Computed values

| Formula | Space group | Theory | NN U–O separation [angstrom] | NN U–Se separation [angstrom] | NN Rb–O separation [angstrom] |
|---|---|---|---|---|---|
| monoclinic Rb2UO2Se2 | C2/m, monoclinic | r²SCAN+rVV10 | 1.82 | 2.85 | 2.88 |